Computed values

α-cristobalite SiO₂(101) slab bearing 4.9 single silanols (≡Si-OH) per square nanometer of surface, band of the O-H stretch of OH bonded to Si (one mode per cell) at the reacting site before the step Si-O-H* + HfCl4 → Si-O-HfCl3* + HCl (earlier: SiCl4 binds at O-H and loses Cl as HCl, then H2O replaces the grafted group's Cl with OH, releasing HCl (three times)), 1.6 nm² supercell
functional: r2SCAN+rVV10
average length of the stretching bonds: 0.959 Å
Cartesian harmonic force constant k coupling the two atoms along their bond: 51.1 eV/Å²